Computed values

| Crystal | Symmetry | Case | Theory | Result |
|---|---|---|---|---|
| TiCu8 | I4/mmm | Ag replacing Cu (AgCu) (next to 10 Cu and 2 Ti), substitution level 1/24 | PBEsol | average DOS within approximately ±0.4 eV of the Fermi level 0.649 states/eV per atom |
| Ca5Pb3 | P6_3/mcm | - | PBEsol | average DOS within approximately ±0.4 eV of the Fermi level 0.684 states/eV per atom |
| TaMo4S6Se4 | Cm | I replacing Se (ISe) (site 2 of 4), substitution level 1/8 | HISS | average DOS within approximately ±0.4 eV of the Fermi level 0.104 states/eV per atom |
| Ti9ZnIn2 | P4/mmm | neutral vacancy on the Ti sublattice (VTi) (site 4 of 4), 24-site supercell | optB88-vdW | average DOS within approximately ±0.4 eV of the Fermi level 1.361 states/eV per atom |
| Mn3SnGe2 | P6/mmm | Cd replacing Sn (CdSn), substitution level 1/6 | vdW-DF2 | average DOS within approximately ±0.4 eV of the Fermi level 0.750 states/eV per atom; spin polarization near E_F -9.78 %; total magnetic moment per cell 35.22 μ_B; maximum site-projected spin moment 2.136 μ_B |
| FeCo2Ni2 | I4mm | Ru substituting for Co (next to 8 Co and 4 Fe), 1 in 18 | r2SCAN | average DOS within approximately ±0.4 eV of the Fermi level 0.861 states/eV per atom; spin polarization near E_F -64.86 %; total magnetic moment per cell 69.78 μ_B; maximum site-projected spin moment 2.949 μ_B |
| HfZr2TiSe8 | P3m1 | Te replacing Se (TeSe) (site 7 of 8), substitution level 1/32 | rVV10 | average DOS within approximately ±0.4 eV of the Fermi level 0.248 states/eV per atom |
| W3ReSSe7 | P1 | Sc replacing W (ScW) (next to 2 S and 4 Se), substitution level 1/6 | r²SCAN+D3(BJ) | average DOS within approximately ±0.4 eV of the Fermi level 0.379 states/eV per atom |
| Au3AgZn4 | R-3m | - | r2SCAN | average DOS within approximately ±0.4 eV of the Fermi level 0.230 states/eV per atom |
| La2IrRhAu | Pm | - | r2SCAN | average DOS within approximately ±0.4 eV of the Fermi level 0.589 states/eV per atom; Voigt–Reuss–Hill shear modulus 20.34 GPa; VRH Young's modulus 56.61 GPa; ΔE_mix vs. Cmmm La2Rh2Au and Cmmm La2Ir2Au 1.928 meV atom⁻¹; isotropic Poisson ratio (VRH) 0.392; polycrystalline longitudinal sound velocity 3.229 km/s |
| YIr3 | C2/m | - | HSE06 | average DOS within approximately ±0.4 eV of the Fermi level 0.614 states/eV per atom |
| Ba2InGa7 | P-4m2 | - | BEEF-vdW | average DOS within approximately ±0.4 eV of the Fermi level 0.295 states/eV per atom |
| Hf2Mo2C3 | P-1 | neutral vacancy on the C sublattice (VC) (next to 4 Hf and 2 Mo), 35-site supercell | HSEsol | average DOS within approximately ±0.4 eV of the Fermi level 0.321 states/eV per atom |
| Ta5Si3 | Fmmm | Sb replacing Ta (SbTa) (4-fold site), substitution level 1/20 | PBEsol | average DOS within approximately ±0.4 eV of the Fermi level 0.415 states/eV per atom |
| HfIr3B4 | P6_3/m | neutral antisite Hf on the Ir sublattice (HfIr), 32-site supercell | MS1 | average DOS within approximately ±0.4 eV of the Fermi level 0.264 states/eV per atom |
| LaYIn6 | P4/mmm | Sr substituting for La, 1 in 4 | TM | average DOS within approximately ±0.4 eV of the Fermi level 0.466 states/eV per atom |
| B2 MnPd | Pm-3m | Cd replacing Mn (CdMn), substitution level 1/16 | optPBE-vdW | average DOS within approximately ±0.4 eV of the Fermi level 0.639 states/eV per atom; spin polarization near E_F -4.52 %; total magnetic moment per cell 4.28 μ_B; maximum site-projected spin moment 3.787 μ_B |
| Ta3Cr8Ga | P3m1 | neutral vacancy on the Ta sublattice (VTa) (next to 12 Cr, 3 Ga and 1 Ta), 36-site supercell | optB88-vdW | average DOS within approximately ±0.4 eV of the Fermi level 0.993 states/eV per atom |
| Mg2Ti3AlS8 | R-3m | - | TM | average DOS within approximately ±0.4 eV of the Fermi level 0.488 states/eV per atom; spin polarization near E_F 80.16 %; maximum site-projected spin moment 0.790 μ_B |
| CoSe | P-3m1 | neutral Co self-interstitial (Co_i), 36-site supercell | rVV10 | average DOS within approximately ±0.4 eV of the Fermi level 1.080 states/eV per atom |
| Y5Rh2Pt | Fmmm | neutral antisite Pt on the Rh sublattice (PtRh), 32-site supercell | PBEsol | average DOS within approximately ±0.4 eV of the Fermi level 0.855 states/eV per atom |
| Sc5SiS5 | C2/m | - | HISS | average DOS within approximately ±0.4 eV of the Fermi level 0.176 states/eV per atom |
| Ca2RuPt3Si4 | P-4m2 | neutral vacancy on the Pt sublattice (VPt) (4-fold site), 40-site supercell | r2SCAN | average DOS within approximately ±0.4 eV of the Fermi level 0.406 states/eV per atom |
| BaCu4P2 | R-3m | - | HSE06 | average DOS within approximately ±0.4 eV of the Fermi level 0.129 states/eV per atom |
| Ti2Pd5 | C2/c | - | r2SCAN | average DOS within approximately ±0.4 eV of the Fermi level 0.670 states/eV per atom |
| Sc2FeRuCo4C2 | I4/mmm | - | PBEsol | average DOS within approximately ±0.4 eV of the Fermi level 0.617 states/eV per atom; spin polarization near E_F -23.27 %; Voigt–Reuss–Hill shear modulus 123.8 GPa; VRH Young's modulus 316.2 GPa; max. Γ phonon freq. (computed cell) 764.2 cm⁻¹; maximum site-projected spin moment 0.586 μ_B |
| YHfIr2 | P4/mmm | - | PBEsol | average DOS within approximately ±0.4 eV of the Fermi level 0.638 states/eV per atom |
| Y2PtSi3 | P6/mmm | - | AM05 | average DOS within approximately ±0.4 eV of the Fermi level 0.343 states/eV per atom |
| YAu4 | C2/m | Cd replacing Au (CdAu), substitution level 1/24 | r2SCAN | average DOS within approximately ±0.4 eV of the Fermi level 0.250 states/eV per atom |
| Ti3Ag3S8 | R-3m | neutral S vacancy (next to 2 Ag and 2 Ti), 28-atom cell | r2SCAN | average DOS within approximately ±0.4 eV of the Fermi level 0.375 states/eV per atom |
| Ti2MoC3 | Pnma | Sc replacing Ti (ScTi) (site 1 of 2), substitution level 1/16 | PBEsol | average DOS within approximately ±0.4 eV of the Fermi level 0.335 states/eV per atom |
| ScCoCuIn | F-43m | neutral antisite Cu on the Sc sublattice (CuSc), 32-site supercell | BEEF-vdW | average DOS within approximately ±0.4 eV of the Fermi level 0.710 states/eV per atom; spin polarization near E_F -13.63 %; total magnetic moment per cell 3.692 μ_B; maximum site-projected spin moment 0.623 μ_B |